| Formula | Theory | Remark | Result |
|---|---|---|---|
| copper aluminum ditelluride (001) (I-42d) on lithium orthotantalate (001) (C2/c) | r²SCAN+rVV10 | - | work of separation 0.21 J/m²; shortest distance across 2.89 Å; interface dipole -0.16 eV |
| YPt<sub>2</sub> (100) (Fd-3m) on cesium sulfide (100) (Pnma) | r²SCAN+rVV10 | - | shortest distance across 2.71 Å; interface dipole 3.55 eV |
| P212121 BeO2H2(001) on I-4 BAsO4(100) | r²SCAN+rVV10 with HSE06 band edges | - | valence offset (film less substrate) 0.32 eV; conduction offset (film less substrate) 1.18 eV |
| a-ZrO<sub>2</sub> covered by largely disordered RuSc, with 4.5 O/nm² at the interface | r2SCAN | a learned potential made the glass; this method failed its lab check | effective work function 3.522 eV |
| interface of gallium arsenide with In<sub>0.375</sub>Ga<sub>0.625</sub>As on a (001) GaAs substrate | HSE06 with spin–orbit coupling | - | electron barrier from the first layer into the second -0.329 eV; hole barrier from the first layer into the second -0.152 eV; calculated first layer's gap 1.304 eV; calculated second layer's gap 0.823 eV |
| indium arsenide–a-Si<sub>3</sub>N<sub>4</sub> interface | r²SCAN with hybrid band edges | a learned potential made the glass; this method failed its lab check | electron barrier 3.179 eV; hole barrier 1.24 eV |
| tin dioxide (110) (P4<sub>2</sub>/mnm) on magnesium oxide (100) (Fm-3m) | r²SCAN+rVV10 | - | work of separation 1.23 J/m²; shortest distance across 1.96 Å; interface dipole 1.82 eV |
| Fm-3m ScS(100) on C2/m Ga2O3(100) | r²SCAN+rVV10 with HSE06 band edges | this method failed a lab check: a barrier's change between two metals on one substrate | electron barrier -0.14 eV; hole barrier 4.30 eV |
| NbZn3 on AlN(0001) | r2SCAN | - | interface energy 1.93 J/m² |
| yttrium disilicide (001) (I4<sub>1</sub>/amd) on gallium phosphide (110) (F-43m) | r²SCAN+rVV10 | this method failed a lab check: work of separation | work of separation 1.11 J/m² |
| In(101) on MoSi2(110) (molybdenum disilicide structure) | r²SCAN+rVV10 | - | work of separation 1.69 J/m²; work of adhesion (at most twice the metal's surface energy) 1.03 J/m²; contact angle 0 degrees; spacing 2.45 Å |
| I4mm BaSrTi2O6(100) [perovskite (110)] on Cc Ga2Se3(010) | r²SCAN+rVV10 with HSE06 band edges | - | valence offset (film less substrate) -2.76 eV; conduction offset (film less substrate) -1.51 eV |